{"compound": "Sn₆YSr", "space_group": "P4/mmm", "method": "r2SCAN", "modulus of rigidity (G) [GPa]": 24.8, "E [GPa]": 64.5, "Poisson coefficient": 0.30, "density ρ [g cm⁻³]": 6.82, "bulk modulus under hydrostatic loading [GPa]": 53.6, "elastic anisotropy (universal index)": 0.45}
{"compound": "PdCuTeO₆", "space_group": "C2/c", "method": "r2SCAN", "modulus of rigidity (G) [GPa]": 52.2, "E [GPa]": 138, "Poisson coefficient": 0.32, "density ρ [g cm⁻³]": 6.51, "bulk modulus under hydrostatic loading [GPa]": 103, "elastic anisotropy (universal index)": 3.1}
{"compound": "WPd6Ag", "space_group": "P4/mmm", "method": "r2SCAN", "modulus of rigidity (G) [GPa]": 77.5, "E [GPa]": 205, "Poisson coefficient": 0.32, "density ρ [g cm⁻³]": 12.7, "bulk modulus under hydrostatic loading [GPa]": 189, "elastic anisotropy (universal index)": 0.40}
{"compound": "Pd₂CaSb₂", "space_group": "P4/nmm", "method": "r2SCAN", "modulus of rigidity (G) [GPa]": 12.5, "E [GPa]": 35.8, "Poisson coefficient": 0.43, "density ρ [g cm⁻³]": 7.29, "bulk modulus under hydrostatic loading [GPa]": 84.9, "elastic anisotropy (universal index)": 0.71}
{"compound": "Y2Cu2Te", "space_group": "P-6m2", "method": "r2SCAN", "modulus of rigidity (G) [GPa]": 19.7, "E [GPa]": 54.3, "Poisson coefficient": 0.38, "density ρ [g cm⁻³]": 6.20, "bulk modulus under hydrostatic loading [GPa]": 74.9, "elastic anisotropy (universal index)": 1.0}
{"compound": "AlSbO₄", "space_group": "Pnc2", "method": "r2SCAN", "modulus of rigidity (G) [GPa]": 127, "E [GPa]": 320, "Poisson coefficient": 0.26, "density ρ [g cm⁻³]": 5.84, "bulk modulus under hydrostatic loading [GPa]": 222, "elastic anisotropy (universal index)": 0.20}
{"compound": "Ir₃Mn", "space_group": "Pm-3m", "method": "r2SCAN", "modulus of rigidity (G) [GPa]": 163, "E [GPa]": 411, "Poisson coefficient": 0.26, "density ρ [g cm⁻³]": 18.8, "bulk modulus under hydrostatic loading [GPa]": 287, "elastic anisotropy (universal index)": 0.44}
{"compound": "Bi₃SrBa₄O₁₂", "space_group": "Im-3m", "method": "r2SCAN", "modulus of rigidity (G) [GPa]": 59.8, "E [GPa]": 152, "Poisson coefficient": 0.27, "density ρ [g cm⁻³]": 7.27, "bulk modulus under hydrostatic loading [GPa]": 111, "elastic anisotropy (universal index)": 0.42}
{"compound": "Y4SiPS2", "space_group": "P2/m", "method": "r2SCAN", "modulus of rigidity (G) [GPa]": 58.2, "E [GPa]": 142, "Poisson coefficient": 0.22, "density ρ [g cm⁻³]": 4.36, "bulk modulus under hydrostatic loading [GPa]": 84.2, "elastic anisotropy (universal index)": 0.43}
{"compound": "Sc3Ni4Sn2Si2", "space_group": "Immm", "method": "r2SCAN", "modulus of rigidity (G) [GPa]": 77.3, "E [GPa]": 192, "Poisson coefficient": 0.24, "density ρ [g cm⁻³]": 6.30, "bulk modulus under hydrostatic loading [GPa]": 125, "elastic anisotropy (universal index)": 0.16}
{"compound": "La2MgSn2", "space_group": "P4/mbm", "method": "r2SCAN", "modulus of rigidity (G) [GPa]": 37.5, "E [GPa]": 91.9, "Poisson coefficient": 0.23, "density ρ [g cm⁻³]": 5.90, "bulk modulus under hydrostatic loading [GPa]": 55.2, "elastic anisotropy (universal index)": 0.80}
{"compound": "AlRhNiTi", "space_group": "F-43m", "method": "r2SCAN", "modulus of rigidity (G) [GPa]": 71.5, "E [GPa]": 191, "Poisson coefficient": 0.34, "density ρ [g cm⁻³]": 7.34, "bulk modulus under hydrostatic loading [GPa]": 195, "elastic anisotropy (universal index)": 2.0}